α-quartz SiO2, C replacing O paired with As replacing Si, q = -1
functional: DFT-r2SCAN
Bader charge on a single O atom at 2.0 Å from the defect centre: -1.38 e
mean Bader charge per atom for 2 O atoms lying 2.2 Å from the defect center: -1.42 e
Bader charge on a single Si atom at 2.3 Å from the defect centre: 3.10 e
Bader charge on a single O atom at 3.1 Å from the defect centre: -1.62 e
Bader charge on a single Si atom at 3.3 Å from the defect centre: 3.22 e
Bader charge on a single Si atom at 3.4 Å from the defect centre: 3.21 e